HfO₂ (amorphous, bare surface), Cl atom (bonded to Hf of the surface) of reacted HfCl4 (split into Cl3Hf (on Hf and O) and Cl (on Hf)), adsorbed at a surface density of 0.84 × 10¹⁴ per cm² by r²SCAN on r²SCAN+rVV10 geometries (remark: one small patch, and a learned potential made the glass; other products may be lower) → Cl Bader charge (ground state) -0.66 e, Bader charge on Cl in the core-hole state, including the charge of the hole 0.07 e, change in adsorbate Bader electron population from the ground state to the core-hole state (overestimates electron transfer) 0.23
bare monoclinic ZrO2(001), Cl atom (bonded to Zr of the surface) of reacted MoO2Cl2 (split into ClMoO2 (on O and Zr) and Cl (on Zr)), coverage 0.93 per nm² by r²SCAN on r²SCAN+rVV10 geometries (remark: the surface is metastable, as it has a lower form; other products may be lower) → Cl Bader charge (ground state) -0.65 e, Bader charge on Cl in the core-hole state, including the charge of the hole 0.06 e, change in adsorbate Bader electron population from the ground state to the core-hole state (overestimates electron transfer) 0.26